Simulation summary

gallium monophosphide, Mg_{Ga}–V_{P} complex, charge -2, atom: Mg with 3 P at 2.52 to 2.62 Å and 1 Ga at 2.87 Å, part of the defect by HSE06 ΔSCF on r2SCAN geometries (remark: such values missed their lab check, which had only other elements; one k-point can split like atoms by about 0.3 eV; the frozen core may make Mg's shifts 10 to 20% too large) => core-level Mg 2p binding-energy shift (relative to Mg on Ga's site at charge -1) 0.51 eV